| Crystal | Symmetry | Case | Theory | Remark | Result |
|---|---|---|---|---|---|
| hexagonal HfBC | No. 187 | - | HSE06 hybrid DFT | - | calculated band gap 0.0 eV |
| triclinic Hf2Zr2C3 | No. 2 | - | r2SCAN meta-GGA | - | V/N 15 Å³/atom |
| trigonal SrMgPt2Si2 | No. 164 | neutral Mg interstitial, 54-atom supercell | HSE06 hybrid DFT | - | electronic density of states near the Fermi level (within about 0.4 eV) 0.291 states/eV per atom |
| tetragonal Nb3Si2(101) surface | No. 127 | 9.3 Å thick | DFT (PBEsol) | - | electronic density of states near the Fermi level (within about 0.2 eV) 0.632 states/eV per atom |
| YIr4B4 | P42/n | O substituting for B, 1 in 16 | DFT (PBEsol) | - | electronic density of states near the Fermi level (within about 0.4 eV) 0.340 states/eV per atom |
| tetragonal Mn2Co | No. 141 | - | MACE-MPA-0 (machine-learned potential) | not the ground state | V/N 11 Å³/atom |
| monoclinic Ca2GaGeAs(010) surface | No. 11 | 8.3 Å thick | DFT (PBEsol) | - | surface energy 0.8 J m-2 |
| monoclinic MoRuGe4(100) surface | No. 11 | 18.9 Å thick | DFT-LDA | doubtful: it includes the strain energy of another functional's geometry | surface energy 1.4 J m-2 |
| monoclinic In3Ga3S2Te4 | No. 8 | Zn on the Ga site (site 2 of 3), site fraction 1/9 | r2SCAN+D3(BJ) | - | lattice parameter a 18.72 Å; b 4.019 Å; cell parameter along the c axis 10.26 Å; average distance from the impurity site to the 4 nearest atoms 2.521 Å; relative variation of the volume per atom -0.949 % |
| tetragonal CoPdZn6 | No. 123 | neutral Pd-site vacancy, 32-atom supercell | r2SCAN meta-GGA | - | mean radial shift ⟨Δr⟩ of the defect's first neighbours (negative if inward) -0.035 Å; largest displacement of a host atom 0.068 Å |
| tetragonal HfFeGe(001) surface | No. 139 | 19.7 Å thick | r2SCAN+rVV10 | - | net magnetic moment μ 0.8 μ_B/atom |
| Ca5Pd4Ag | P4/mmm | (110) surface, 9.9 Å film | optB88-vdW | - | electronic density of states near the Fermi level (within about 0.2 eV) 0.365 states/eV per atom |